DFT results

Task: estimate the r2SCAN+D3(BJ) result for monoclinic In2Se2S3 (#12) (remark: doubtful: the cell and its end members may not have kept one structure).
Answer: formation energy referenced to the C2/m phases of In2Se5 and In2S5 -7.185 meV per atom